Computed values

Crystal  Symmetry  Functional  Net moment [μB/atom]
Y₃UO₇  Cmcm  r²SCAN+U  0.1
Eu3Bi4S9  Pnma  r²SCAN+rVV10  1.3
Bi₃TcO₇  P2₁  r2SCAN  0.2
In2NpI4Br2  C2/m  r²SCAN+rVV10  0.3